Compound  Space group  Functional  Result
SbF3  Ama2  r²SCAN+D4  lattice energy 109.9 kJ/mol; lattice energy without the dispersion term 89.2 kJ/mol
H4 Si1  P2_1/c  r²SCAN+rVV10  lattice energy 19.1 kJ/mol
Cl3 P1  P2_1  r²SCAN+D4  lattice energy 42.5 kJ/mol
AlN4Cl3  C2/c  r²SCAN+D4  lattice energy 49.3 kJ/mol
C3 Cl6  Cm  r²SCAN+rVV10  lattice energy 76.0 kJ/mol
As1 Cl3  P2_12_12_1  r²SCAN+rVV10  lattice energy 60.2 kJ/mol; lattice energy without the dispersion term 24.6 kJ/mol
Br1 Cl4 Ta1  Pmmn  r²SCAN+rVV10  lattice energy 60.6 kJ/mol
Cl1 N1 O3  P2_1  rev-vdW-DF2  lattice energy 36.2 kJ/mol